First-principles data

When Al(Me-amd)Cl* → Al(Me-amd)* + Cl* on the Al/Ir-terminated IrAl(110) surface (Me-amd: N,N'-dimethylacetamidinate) is calculated with harmonic transition-state theory on optB88-vdW//rev-vdW-DF2 (remark: the same calculation in rev-vdW-DF2 missed its lab check on barriers), the log10 of the forward rate constant in s⁻¹ (200 °C) is 9.8, the log10 of the forward rate constant in s⁻¹ (300 °C) is 10.8, the log10 of the forward rate constant in s⁻¹ (400 °C) is 11.5 and the log10 of the backward rate constant in s⁻¹ (300 °C, per site at unit coverages) is 10.1.
When the reaction MoNCl3* → MoNCl2* + Cl* on Mo/N-terminated β-Mo2N(001) is calculated with harmonic transition-state theory on rev-vdW-DF2 (remark: this method missed its lab check on barriers), the log10 of the forward rate constant in s⁻¹ (200 °C) is 10.8, the log10 of the forward rate constant in s⁻¹ (300 °C) is 11.2, the log10 of the forward rate constant in s⁻¹ (400 °C) is 11.5 and the log10 of the backward rate constant in s⁻¹ (300 °C, per site at unit coverages) is 11.9.
When AlH(CH3)2(ads) → AlH(CH3)(ads) + CH3(ads) on θ-CuAl2(001) (Al termination, CH3 precoverage 6.8 nm⁻²) (1.46 nm² cell) is calculated with harmonic transition-state theory on RPBE//rev-vdW-DF2 (remark: the surface itself rearranges; the layer rearranges into a higher form than its reference, and a lower one may exist; the saddle has no imaginary mode on a rigid slab; the reactant is unbound in this method, so this means little), the log10 of the forward rate constant in s⁻¹ (200 °C) is 5.9, the log10 of the forward rate constant in s⁻¹ (300 °C) is 7.0 and the log10 of the forward rate constant in s⁻¹ (400 °C) is 7.9.
We ran harmonic transition-state theory on optB88-vdW//rev-vdW-DF2 on the reaction Pt(CH2)(CH3)* → Pt(CH3)* + CH2* on Si-terminated PtSi(011) (axes b < a < c) (remark: the same calculation in rev-vdW-DF2 missed its lab check on barriers) and found that its log10 of the forward rate constant in s⁻¹ (200 °C) is 8.0, its log10 of the forward rate constant in s⁻¹ (300 °C) is 8.8, its log10 of the forward rate constant in s⁻¹ (400 °C) is 9.5 and its log10 of the backward rate constant in s⁻¹ (300 °C, per site at unit coverages) is 9.5.
When the step from cyclo[C(CH(CH3)2)CH(O)CHC(CH3)CHCH]* and O* (initial state) to cyclo[C(CH(CH3)2)CH(O)CHC(CH2)CHCH]* and OH* (final state) on the Ru(0001) facet is calculated with harmonic transition-state theory on optB88-vdW//rev-vdW-DF2 (remark: the same calculation in rev-vdW-DF2 missed its lab check on barriers), the log10 of the forward rate constant in s⁻¹ (200 °C, per site at unit coverages) is 0.3, the log10 of the forward rate constant in s⁻¹ (300 °C, per site at unit coverages) is 2.5, the log10 of the forward rate constant in s⁻¹ (400 °C, per site at unit coverages) is 4.1 and the log10 of the backward rate constant in s⁻¹ (300 °C, per site at unit coverages) is 3.4.
When AlHCl2_ad → AlHCl_ad + Cl_ad on Al-terminated γ-TiAl (110) is calculated with harmonic transition-state theory on optB88-vdW//rev-vdW-DF2 (remark: the same calculation in rev-vdW-DF2 missed its lab check on barriers), the log10 of the forward rate constant in s⁻¹ (200 °C) is 9.0, the log10 of the forward rate constant in s⁻¹ (300 °C) is 9.7, the log10 of the forward rate constant in s⁻¹ (400 °C) is 10.2, the log10 of the backward rate constant in s⁻¹ (300 °C, per site at unit coverages) is 11.7 and the log10 of the reaction probability per collision from the gas (300 °C) is 0.0.
We ran harmonic transition-state theory on rev-vdW-DF2 on the reaction Mo(CO)(NO)* → Mo(CO)* + NO* on Mo(321) (remark: this method missed its lab check on barriers) and found that its log10 of the forward rate constant in s⁻¹ (200 °C) is 6.3, its log10 of the forward rate constant in s⁻¹ (300 °C) is 7.5, its log10 of the forward rate constant in s⁻¹ (400 °C) is 8.4 and its log10 of the backward rate constant in s⁻¹ (300 °C, per site at unit coverages) is 10.7.
When dissociative splitting of Si2(ads) to 2 Si(ads) over Al-terminated Al3Ti (110) is calculated with harmonic transition-state theory on RPBE//rev-vdW-DF2, the log10 of the forward rate constant in s⁻¹ (200 °C) is 10.2, the log10 of the forward rate constant in s⁻¹ (300 °C) is 10.7, the log10 of the forward rate constant in s⁻¹ (400 °C) is 11.0 and the log10 of the backward rate constant in s⁻¹ (300 °C, per site at unit coverages) is 7.9.
We ran harmonic transition-state theory on r²SCAN+rVV10//rev-vdW-DF2 on the CH3NH2_ads → CH3NH_ads + H_ads step on the Ru/Si-terminated surface of CsCl-type RuSi(110) (remark: the same calculation in rev-vdW-DF2 missed its lab check on barriers) and found that its log10 of the forward rate constant in s⁻¹ (200 °C) is -0.4, its log10 of the forward rate constant in s⁻¹ (300 °C) is 1.9, its log10 of the forward rate constant in s⁻¹ (400 °C) is 3.6, its log10 of the backward rate constant in s⁻¹ (300 °C, per site at unit coverages) is 5.1 and its log10 of the reaction probability per collision from the gas (300 °C) is -4.3.
When the reaction Co(tmeda)* → Co(CH3N(CH3)CH2CHN(CH3)CH3)* + H* on Co(0001) (tmeda: tetramethylethylenediamine) is calculated with harmonic transition-state theory on rev-vdW-DF2 (remark: this method missed its lab check on barriers; the barrier may be too low, as DFT didn't follow the whole path), the log10 of the forward rate constant in s⁻¹ (200 °C) is -0.5, the log10 of the forward rate constant in s⁻¹ (300 °C) is 2.0, the log10 of the forward rate constant in s⁻¹ (400 °C) is 3.7 and the log10 of the backward rate constant in s⁻¹ (300 °C, per site at unit coverages) is 5.0.
We ran harmonic transition-state theory on r²SCAN+rVV10//rev-vdW-DF2 on the dissociation of SiHI3* into SiHI2* and I* on Si-terminated hexagonal MoSi2(10-11) (remark: the same calculation in rev-vdW-DF2 missed its lab check on barriers; the saddle is mainly another motion than the bond's breaking; further bonds break past the saddle) and found that its log10 of the forward rate constant in s⁻¹ (200 °C) is 11.4, its log10 of the forward rate constant in s⁻¹ (300 °C) is 11.7, its log10 of the forward rate constant in s⁻¹ (400 °C) is 11.9 and its log10 of the reaction probability per collision from the gas (300 °C) is -0.3.
We ran harmonic transition-state theory on rev-vdW-DF2 on Mo(CH3C(CH2)(CH3)N)* → Mo* + CH3C(CH2)(CH3)N* on the Si-terminated Mo3Si(110) surface (remark: this method missed its lab check on barriers; the saddle has no imaginary mode on a rigid slab; an earlier saddle may be higher) and found that its log10 of the forward rate constant in s⁻¹ (200 °C) is 4.2, its log10 of the forward rate constant in s⁻¹ (300 °C) is 5.8, its log10 of the forward rate constant in s⁻¹ (400 °C) is 6.9 and its log10 of the backward rate constant in s⁻¹ (300 °C, per site at unit coverages) is 6.8.
We ran harmonic transition-state theory on r²SCAN+rVV10//rev-vdW-DF2 on the elementary step CH3NCH* → CH3N* + CH* on Al3Sc(111) with mixed Al/Sc termination (remark: the same calculation in rev-vdW-DF2 missed its lab check on barriers) and found that its log10 of the forward rate constant in s⁻¹ (200 °C) is 5.6, its log10 of the forward rate constant in s⁻¹ (300 °C) is 6.9, its log10 of the forward rate constant in s⁻¹ (400 °C) is 7.8 and its log10 of the backward rate constant in s⁻¹ (300 °C, per site at unit coverages) is -0.7.
When the surface reaction CHNH2(ads) → CHNH(ads) + H(ads) on C49-TiSi2(021) with Si termination (lattice parameters a < c < b) is calculated with harmonic transition-state theory on optB88-vdW//rev-vdW-DF2 (remark: the same calculation in rev-vdW-DF2 missed its lab check on barriers; the surface itself rearranges), the log10 of the forward rate constant in s⁻¹ (200 °C) is 5.5, the log10 of the forward rate constant in s⁻¹ (300 °C) is 6.8, the log10 of the forward rate constant in s⁻¹ (400 °C) is 7.7 and the log10 of the backward rate constant in s⁻¹ (300 °C, per site at unit coverages) is 2.7.
When the decomposition of chemisorbed or physisorbed CH2CHCH to surface-bound CHCHCH and H on Co/Si-terminated CoSi2(110) is calculated with harmonic transition-state theory on rev-vdW-DF2 (remark: this method missed its lab check on barriers), the log10 of the forward rate constant in s⁻¹ (200 °C) is 5.2, the log10 of the forward rate constant in s⁻¹ (300 °C) is 6.7, the log10 of the forward rate constant in s⁻¹ (400 °C) is 7.7 and the log10 of the backward rate constant in s⁻¹ (300 °C, per site at unit coverages) is 2.9.
We ran harmonic transition-state theory on rev-vdW-DF2 on the splitting of Al(C2H5)2F* into Al(C2H5)F* and C2H5* on the RuAl(100) surface with aluminum as the outermost layer (remark: this method missed its lab check on barriers) and found that its log10 of the forward rate constant in s⁻¹ (200 °C) is 3.6, its log10 of the forward rate constant in s⁻¹ (300 °C) is 5.2, its log10 of the forward rate constant in s⁻¹ (400 °C) is 6.3, its log10 of the backward rate constant in s⁻¹ (300 °C, per site at unit coverages) is 8.2 and its log10 of the reaction probability per collision from the gas (300 °C) is 0.0.